Simulation summary

1. V_O in low-density a-InGaZnO₄ (5.24 g/cm³), sample #6, 168 atoms: r2SCAN + transition-state theory (remark: a learned potential made the glass; not checked against measurements; corrected for the glass's own relaxation) log10 D (cm²/s) at 100 °C, E_F at the CBM, with trapping in charge state 0 -23.1, log10 D (cm²/s) at 200 °C, E_F at the CBM, with trapping in charge state 0 -18.6, log10 D (cm²/s) at 300 °C, E_F at the CBM, with trapping in charge state 0 -15.6, log10 D (cm²/s) at 400 °C, E_F at the CBM, with trapping in charge state 0 -13.4
2. O vacancy in amorphous Ga–Zn–O with a cation ratio Ga:Zn of 1:2, sample #6, 156 atoms: HISS + transition-state theory with r2SCAN prefactors (remark: a learned potential made the glass; not checked against measurements) log10 D (cm²/s) at 100 °C, E_F at the CBM, with trapping in charge state 0 -37.4, log10 D (cm²/s) at 200 °C, E_F at the CBM, with trapping in charge state 0 -29.7, log10 D (cm²/s) at 300 °C, E_F at the CBM, with trapping in charge state 0 -24.7, log10 D (cm²/s) at 400 °C, E_F at the CBM, with trapping in charge state 0 -21.2
3. O vacancy in amorphous In–Zn–O with a cation ratio In:Zn of 1:5, sample #5, 150 atoms: HSE06 (relaxed in HSE06) + transition-state theory with r2SCAN prefactors (remark: a learned potential made the glass; not checked against measurements; the highest saddle's energy is only estimated) log10 D (cm²/s) at 100 °C, E_F at the CBM, with trapping in charge state 0 -18.8, log10 D (cm²/s) at 200 °C, E_F at the CBM, with trapping in charge state 0 -14.9, log10 D (cm²/s) at 300 °C, E_F at the CBM, with trapping in charge state 0 -12.4, log10 D (cm²/s) at 400 °C, E_F at the CBM, with trapping in charge state 0 -10.7
4. O vacancy in amorphous In–Zn–O with a cation ratio In:Zn of 2:1, sample #6, 168 atoms: r2SCAN + transition-state theory (remark: a learned potential made the glass; not checked against measurements) log10 of the defect diffusion coefficient in cm²/s for charge state +2 at 100 °C -13.6, log10 of the defect diffusion coefficient in cm²/s for charge state +2 at 200 °C -10.9, log10 of the defect diffusion coefficient in cm²/s for charge state +2 at 300 °C -9.2, log10 of the defect diffusion coefficient in cm²/s for charge state +2 at 400 °C -8.0
5. O-vacancy defect in a-In-Ga-Zn-O of metal composition In:Ga:Zn = 3:2:1 (atomic), averaged over samples: HISS + transition-state theory with r2SCAN prefactors (remark: a learned potential made the glass; not checked against measurements) log10 D (cm²/s) at 100 °C, E_F at the CBM, with trapping in charge state 0 -24.8, log10 D (cm²/s) at 200 °C, E_F at the CBM, with trapping in charge state 0 -19.7, log10 D (cm²/s) at 300 °C, E_F at the CBM, with trapping in charge state 0 -16.3, log10 D (cm²/s) at 400 °C, E_F at the CBM, with trapping in charge state 0 -14.0
6. an O vacancy in amorphous Ga2O3, 180-atom sample no. 6: HSE06 (relaxed in HSE06) + transition-state theory with r2SCAN prefactors (remark: a learned potential made the glass; not checked against measurements; corrected for the glass's own relaxation) log10 D (cm²/s) at 100 °C, E_F at the CBM, with trapping in charge state 0 -30.6, log10 D (cm²/s) at 200 °C, E_F at the CBM, with trapping in charge state 0 -24.3, log10 D (cm²/s) at 300 °C, E_F at the CBM, with trapping in charge state 0 -20.2, log10 D (cm²/s) at 400 °C, E_F at the CBM, with trapping in charge state 0 -17.3
7. O vacancy in amorphous Ga–Zn–O with a cation ratio Ga:Zn of 5:1, sample #4, 174 atoms: HSE06 + transition-state theory with r2SCAN prefactors (remark: a learned potential made the glass; not checked against measurements) log10 D (cm²/s) at 100 °C, E_F at the CBM, with trapping in charge state 0 -38.0, log10 D (cm²/s) at 200 °C, E_F at the CBM, with trapping in charge state 0 -29.9, log10 D (cm²/s) at 300 °C, E_F at the CBM, with trapping in charge state 0 -24.6, log10 D (cm²/s) at 400 °C, E_F at the CBM, with trapping in charge state 0 -20.9
8. interstitial H in amorphous In-Ga oxide (In:Ga = 1:2), 180-atom sample no. 8: HISS + transition-state theory with r2SCAN prefactors (remark: a learned potential made the glass; the activation energy is too high, to judge by measurements; the highest saddle's energy is only estimated) log10 of the defect diffusion coefficient in cm²/s for charge state +1 at 100 °C -27.0, log10 of the defect diffusion coefficient in cm²/s for charge state +1 at 200 °C -21.3, log10 of the defect diffusion coefficient in cm²/s for charge state +1 at 300 °C -17.6, log10 of the defect diffusion coefficient in cm²/s for charge state +1 at 400 °C -14.9
9. an O vacancy in amorphous In-Ga-Zn oxide (In:Ga:Zn = 3:1:1), 168-atom sample no. 5: DD-PBE0 + transition-state theory with r2SCAN prefactors (remark: a learned potential made the glass; not checked against measurements; corrected for the glass's own relaxation) log10 of the defect diffusion coefficient in cm²/s for charge state +2 at 100 °C -14.0, log10 of the defect diffusion coefficient in cm²/s for charge state +2 at 200 °C -11.5, log10 of the defect diffusion coefficient in cm²/s for charge state +2 at 300 °C -10.0, log10 of the defect diffusion coefficient in cm²/s for charge state +2 at 400 °C -8.9
10. an O vacancy in amorphous In-Ga-Zn oxide (In:Ga:Zn = 1:3:2), 168-atom sample no. 1: r2SCAN + transition-state theory (remark: a learned potential made the glass; not checked against measurements; corrected for the glass's own relaxation) log10 of the defect diffusion coefficient in cm²/s for charge state +2 at 100 °C -21.2, log10 of the defect diffusion coefficient in cm²/s for charge state +2 at 200 °C -17.0, log10 of the defect diffusion coefficient in cm²/s for charge state +2 at 300 °C -14.3, log10 of the defect diffusion coefficient in cm²/s for charge state +2 at 400 °C -12.5
11. interstitial H in amorphous In-Ga-Zn-O with an In:Ga:Zn atomic ratio of 2:1:3, averaged over samples: HSE06 + transition-state theory with r2SCAN prefactors (remark: a learned potential made the glass; the activation energy is too high, to judge by measurements) log10 D (cm²/s) at 100 °C, E_F at the CBM, with trapping in charge state -1 -18.8, log10 D (cm²/s) at 200 °C, E_F at the CBM, with trapping in charge state -1 -15.1, log10 D (cm²/s) at 300 °C, E_F at the CBM, with trapping in charge state -1 -12.7, log10 D (cm²/s) at 400 °C, E_F at the CBM, with trapping in charge state -1 -11.0
12. interstitial H in amorphous In-Ga-Zn-O with an In:Ga:Zn atomic ratio of 5:1:6, sample #3, 162 atoms: DD-PBE0 + transition-state theory with r2SCAN prefactors (remark: a learned potential made the glass; the activation energy is too high, to judge by measurements) log10 of the defect diffusion coefficient in cm²/s for charge state +1 at 100 °C -18.2, log10 of the defect diffusion coefficient in cm²/s for charge state +1 at 200 °C -14.5, log10 of the defect diffusion coefficient in cm²/s for charge state +1 at 300 °C -12.2, log10 of the defect diffusion coefficient in cm²/s for charge state +1 at 400 °C -10.6
13. an O vacancy in amorphous In-Ga-Zn oxide (In:Ga:Zn = 1:3:6), 154-atom sample no. 4: HISS + transition-state theory with r2SCAN prefactors (remark: a learned potential made the glass; not checked against measurements; corrected for the glass's own relaxation) log10 D (cm²/s) at 100 °C, E_F at the CBM, with trapping in charge state 0 -28.0, log10 D (cm²/s) at 200 °C, E_F at the CBM, with trapping in charge state 0 -22.1, log10 D (cm²/s) at 300 °C, E_F at the CBM, with trapping in charge state 0 -18.3, log10 D (cm²/s) at 400 °C, E_F at the CBM, with trapping in charge state 0 -15.5
14. H interstitial in an amorphous In-Zn mixed oxide (In:Zn = 1:2 by moles of metal), sample #1, 156 atoms: HISS + transition-state theory with r2SCAN prefactors (remark: a learned potential made the glass; the activation energy is too high, to judge by measurements) log10 of the defect diffusion coefficient in cm²/s for charge state +1 at 100 °C -17.3, log10 of the defect diffusion coefficient in cm²/s for charge state +1 at 200 °C -13.9, log10 of the defect diffusion coefficient in cm²/s for charge state +1 at 300 °C -11.7, log10 of the defect diffusion coefficient in cm²/s for charge state +1 at 400 °C -10.1
15. an O vacancy in amorphous In-Ga-Zn oxide (In:Ga:Zn = 2:1:2), 161-atom sample no. 7: HISS + transition-state theory with r2SCAN prefactors (remark: a learned potential made the glass; not checked against measurements; the highest saddle's energy is only estimated) log10 of the defect diffusion coefficient in cm²/s for charge state +2 at 100 °C -22.4, log10 of the defect diffusion coefficient in cm²/s for charge state +2 at 200 °C -17.7, log10 of the defect diffusion coefficient in cm²/s for charge state +2 at 300 °C -14.6, log10 of the defect diffusion coefficient in cm²/s for charge state +2 at 400 °C -12.4
16. H interstitial in an amorphous Ga-Zn mixed oxide (Ga:Zn = 1:5 by moles of metal), sample #5, 150 atoms: HSE06 (relaxed in HSE06) + transition-state theory with r2SCAN prefactors (remark: a learned potential made the glass; the activation energy is too high, to judge by measurements) log10 D (cm²/s) at 100 °C, E_F at the CBM, with trapping in charge state -1 -18.2, log10 D (cm²/s) at 200 °C, E_F at the CBM, with trapping in charge state -1 -14.3, log10 D (cm²/s) at 300 °C, E_F at the CBM, with trapping in charge state -1 -11.8, log10 D (cm²/s) at 400 °C, E_F at the CBM, with trapping in charge state -1 -10.1
17. interstitial H in amorphous In-Ga-Zn oxide (In:Ga:Zn = 5:1:3), 168-atom sample no. 4: HSE06 (relaxed in HSE06) + transition-state theory with r2SCAN prefactors (remark: a learned potential made the glass; the activation energy is too high, to judge by measurements) log10 of the defect diffusion coefficient in cm²/s for charge state +1 at 100 °C -19.6, log10 of the defect diffusion coefficient in cm²/s for charge state +1 at 200 °C -16.0, log10 of the defect diffusion coefficient in cm²/s for charge state +1 at 300 °C -13.6, log10 of the defect diffusion coefficient in cm²/s for charge state +1 at 400 °C -11.9
18. O-vacancy defect in a-In-Ga-Zn-O of metal composition In:Ga:Zn = 1:1:2 (atomic), sample #8, 162 atoms: r2SCAN + transition-state theory (remark: a learned potential made the glass; not checked against measurements; corrected for the glass's own relaxation) log10 D (cm²/s) at 100 °C, E_F at the CBM, with trapping in charge state 0 -15.0, log10 D (cm²/s) at 200 °C, E_F at the CBM, with trapping in charge state 0 -12.3, log10 D (cm²/s) at 300 °C, E_F at the CBM, with trapping in charge state 0 -10.5, log10 D (cm²/s) at 400 °C, E_F at the CBM, with trapping in charge state 0 -9.3
19. O vacancy in amorphous Ga–Zn–O with a cation ratio Ga:Zn of 2:1, sample #4, 168 atoms: r2SCAN + transition-state theory (remark: a learned potential made the glass; not checked against measurements) log10 of the defect diffusion coefficient in cm²/s for charge state +2 at 100 °C -20.4, log10 of the defect diffusion coefficient in cm²/s for charge state +2 at 200 °C -16.4, log10 of the defect diffusion coefficient in cm²/s for charge state +2 at 300 °C -13.9, log10 of the defect diffusion coefficient in cm²/s for charge state +2 at 400 °C -12.1
20. H interstitial in an amorphous In-Zn mixed oxide (In:Zn = 1:3 by moles of metal), sample #5, 153 atoms: DD-PBE0 + transition-state theory with r2SCAN prefactors (remark: a learned potential made the glass; the activation energy is too high, to judge by measurements; the highest saddle's energy is only estimated) log10 of the defect diffusion coefficient in cm²/s for charge state +1 at 100 °C -19.6, log10 of the defect diffusion coefficient in cm²/s for charge state +1 at 200 °C -15.8, log10 of the defect diffusion coefficient in cm²/s for charge state +1 at 300 °C -13.3, log10 of the defect diffusion coefficient in cm²/s for charge state +1 at 400 °C -11.6
21. an O vacancy in amorphous In-Zn oxide (In:Zn = 5:1), mean over samples: r2SCAN + transition-state theory (remark: a learned potential made the glass; not checked against measurements) log10 of the defect diffusion coefficient in cm²/s for charge state +2 at 100 °C -16.9, log10 of the defect diffusion coefficient in cm²/s for charge state +2 at 200 °C -13.6, log10 of the defect diffusion coefficient in cm²/s for charge state +2 at 300 °C -11.5, log10 of the defect diffusion coefficient in cm²/s for charge state +2 at 400 °C -10.0
22. O-vacancy defect in a-In-Ga-Zn-O of metal composition In:Ga:Zn = 2:3:1 (atomic), sample #5, 174 atoms: HSE06 + transition-state theory with r2SCAN prefactors (remark: a learned potential made the glass; not checked against measurements) log10 D (cm²/s) at 100 °C, E_F at the CBM, with trapping in charge state 0 -20.9, log10 D (cm²/s) at 200 °C, E_F at the CBM, with trapping in charge state 0 -16.9, log10 D (cm²/s) at 300 °C, E_F at the CBM, with trapping in charge state 0 -14.3, log10 D (cm²/s) at 400 °C, E_F at the CBM, with trapping in charge state 0 -12.5
23. O-vacancy defect in a-In-Ga-Zn-O of metal composition In:Ga:Zn = 1:4:1 (atomic), sample #5, 174 atoms: HSE06 + transition-state theory with r2SCAN prefactors (remark: a learned potential made the glass; not checked against measurements) log10 of the defect diffusion coefficient in cm²/s for charge state +2 at 100 °C -20.6, log10 of the defect diffusion coefficient in cm²/s for charge state +2 at 200 °C -16.4, log10 of the defect diffusion coefficient in cm²/s for charge state +2 at 300 °C -13.8, log10 of the defect diffusion coefficient in cm²/s for charge state +2 at 400 °C -12.0
24. interstitial H in amorphous In-Ga-Zn-O with an In:Ga:Zn atomic ratio of 2:1:1, averaged over samples: HSE06 (relaxed in HSE06) + transition-state theory with r2SCAN prefactors (remark: a learned potential made the glass; the activation energy is too high, to judge by measurements) log10 D (cm²/s) at 100 °C, E_F at the CBM, with trapping in charge state -1 -18.7, log10 D (cm²/s) at 200 °C, E_F at the CBM, with trapping in charge state -1 -15.0, log10 D (cm²/s) at 300 °C, E_F at the CBM, with trapping in charge state -1 -12.6, log10 D (cm²/s) at 400 °C, E_F at the CBM, with trapping in charge state -1 -11.0